{"compound": "Cu2Zn", "space_group": "Cmmm", "method": "r²SCAN", "bulk resistivity times mean free path along the axis where the product is largest [×10⁻¹⁶ Ω m²]": 8.27}